According to DFT-r2SCAN, GaN (hexagonal, P63mc) with 2.78% Ti occupancy on the Ga site (1.2×10²¹ cm⁻³) (periodic array of neutral dopants, at the undoped r2SCAN lattice, a competing form, site symmetry 3m) (remark: not checked against measurements) has an energy relative to the preferred form with site symmetry m of 0.09 eV, an average Ti nearest-neighbor distance of 1.984 Å, a min. NN distance of Ti of 1.978 Å, a maximum Ti–ligand bond length of 2.002 Å, a magnitude of the Ti off-centring from the lattice site of 0.03 Å and a magnetic moment per impurity atom of 0.79 μ_B.
According to DFT-PBEsol, a single GeSe sheet adopting the SnS crystal structure (at +2% strain along the armchair axis with the other axis held, in a form that is relaxed from a start with the two planes slid opposite ways, and the metals close together between the chalcogens, on the polar form's lattice) (remark: not checked against measurements; the gap closes, so it's sensitive to the k-mesh) has an energy difference ΔE relative to the polar phase of 74.55 meV per 4-atom cell.
According to PBEsol on HSE06 geometries, technetium substituting for titanium in tetragonal TiSrO3 (charge +2, spin 1/2, about C1 symmetry, nucleus: Sr with 12 O at 2.65 to 2.87 Å, 3.42 Å from the atom with the most spin) (remark: some of the distortion may be the host's own; the isotropic part lacks core polarization) has an isotropic HFC of ⁸⁷Sr of -1.03 MHz and a dipolar hyperfine coupling constant T of ⁸⁷Sr (A∥ = a_iso + 2T) of -0.18 MHz.
At the RPBE//rev-vdW-DF2 level, MoO2I(ads) on the mixed Mo–Si termination of tetragonal MoSi2(110) (remark: the same calculation in rev-vdW-DF2 missed its lab check) shows an adsorbate binding energy (negative = attractive) of -3.32 eV and a formation energy relative to Mo(s), HI(g), H2O(g) and H2(g) of -2.06 eV.